With HISS, we obtain for BiCuSSi in R3m, #160 a calculated band gap of 1.0 eV.